According to ωB97M-V//ωB97X-D3(BJ), the dissociation of ReOBr⁻ into ReO and Br⁻ in the gas phase (remark: not checked against measurements; a ground state's spin is unsure; lacks the spin-orbit correction) has a dissociation energy at 0 K of 2.68 eV.
According to ωB97M-V//ωB97X-D3(BJ), the gas-phase dissociation SnCl2(NMe3)⁺ → SnCl(NMe3)⁺ + Cl (remark: not checked against measurements) has a dissociation energy at 0 K of 1.76 eV.